DFT results

* attack of HF₂⁻, accompanied by NH₄⁺, that cleaves the Si–O bond of Si(OH)₃-OSi(OH)₃ (a molecular model of SiO₂) in water, associative alternative to the most favorable pathway found, 1 M etchant as a preformed complex, 3 added explicit waters: ωB97M-V/SMD//B3LYP-D4 (remark: this method missed its lab check) maximum Gibbs energy rise from the reactants or any minimum to a later transition state at 25 °C 40.3 kJ/mol
* the aqueous oxidation of the Si-H bond of Si(SiH3)(OH)2-H (a cluster model of silicon) by peracetic acid, 3 further explicit waters, etchant at 1 mol/L, multistep oxidation: LC-ωPBE-D3(BJ)/SMD//B3LYP-D4 (remark: this method missed its lab check) maximum Gibbs energy rise from the reactants or any minimum to a later transition state at 25 °C 120.2 kJ/mol, log10 of the Eyring rate constant per bond (s⁻¹) at 25 °C and 1 M etchant -8.3
* H₃PO₄-assisted Si-N hydrolysis step in aqueous etching of SiCN (modeled by the Si(NH₂)₃-N(CH₃)₂ cluster), extra explicit waters: 3, etchant: 1 M, mechanism: associative: PBE0-D3(BJ)/SMD//B3LYP-D4 (remark: this method missed its lab check; probably overstates the barrier, as another protonated group would leave first; ωB97M-V's Si-N barriers are far below those from measured etch rates) largest free energy barrier at 25 °C measured from the reactants or any preceding on- or off-pathway minimum 81.2 kJ/mol, log10 of the Eyring rate constant per bond (s⁻¹) at 25 °C and 1 M etchant -1.4
* the aqueous cleavage of the Si-O bond of Si(OH)3-OSi(OH)3 (a cluster model of SiO2) by OH⁻, 4 further explicit waters, etchant at 1 mol/L, associative path: ωB97M-V/SMD//B3LYP-D4 (remark: this method missed its lab check) maximum Gibbs energy rise from the reactants or any minimum to a later transition state at 25 °C 65.3 kJ/mol, log10 of the Eyring rate constant per bond (s⁻¹) at 25 °C and 1 M etchant 1.3, base-10 logarithm of the second-order rate constant per bond in L/(mol·s) from the Eyring equation at 25 °C and infinite dilution 8.0
* reaction of the F⁻ anion with TaO(OH)₂–OTaO(OH)₂ (model compound for Ta₂O₅) that cleaves the Ta–O linkage in water, extra explicit waters: 3, etchant: 1 M, path: new group binds to the metal first: ωB97M-V/C-PCM//B3LYP-D4 (remark: this method missed its lab check; the metal has fewer neighbors than in many solids, so may react far more easily than its film; the metal may hold too few waters; ωB97M-V's barriers on metals are below measured ones; forms with a further bridge, which can be much lower, were left out) maximum Gibbs energy rise from the reactants or any minimum to a later transition state at 25 °C 68.0 kJ/mol, log10 of the Eyring rate constant per bond (s⁻¹) at 25 °C and 1 M etchant 0.9
* wet-etch step in which aqueous HF₂⁻ breaks the Si-Ge bond of the SiGe cluster model SiH₂(GeH₃)-GeH₃, plus 3 explicit H2O, etchant conc. 1 M, proceeding associatively on a path other than the lowest found: r2SCAN-D4/SMD//B3LYP-D4 (remark: this method missed its lab check; rough, as a constrained structure stands in for a saddle; ωB97M-V's barriers for Ge and SiGe are far above those from measured etch rates) maximum Gibbs energy rise from the reactants or any minimum to a later transition state at 25 °C 81.2 kJ/mol
* Zr–O bond cleavage in the zirconium silicate cluster model Zr(OH)₃–OSi(OH)₃ by HF with H₃O⁺ in aqueous solution, 1 M pre-complexed etchant, +3 explicit H2O, new metal-ligand bond forms first: ωB97M-V/C-PCM//B3LYP-D4 (remark: this method missed its lab check; the metal has fewer neighbors than in many solids, so may react far more easily than its film; the metal may hold too few waters; ωB97M-V's barriers on metals are below measured ones; forms with a further bridge, which can be much lower, were left out) maximum Gibbs energy rise from the reactants or any minimum to a later transition state at 25 °C 90.4 kJ/mol, decadic logarithm of the Eyring–Polanyi rate per bond in s⁻¹ at 25 °C with the pre-formed etchant complex at 1 mol dm⁻³ -3.0
* wet-etch step in which aqueous HCl breaks the Ge-O bond of GeH(GeH₃)₂-OH (a cluster representing germanium), reactants plus 3 explicit H2O, preformed etchant complex conc. 1 M, associative mechanism: ωB97M-V/SMD//B3LYP-D4 (remark: this method missed its lab check) maximum Gibbs energy rise from the reactants or any minimum to a later transition state at 25 °C 19.6 kJ/mol, decadic logarithm of the Eyring–Polanyi rate per bond in s⁻¹ at 25 °C with the pre-formed etchant complex at 1 mol dm⁻³ 9.4